Simulation summary

compound  space group  theory  bulk modulus [GPa]
monoclinic YSc2N3  C2/m, monoclinic  PET-OMat-S (machine-learned potential)  176
monoclinic Hf3Co4Ni2Si6  C2/m, monoclinic  PET-OMat-S (machine-learned potential)  180